Calculated properties

SrBaPCl (R3m) by DFT-HSE06 => calculated band gap 2.1 eV
ZnLiSbO4 (I-4) by PBEsol+U => calculated band gap 2.0 eV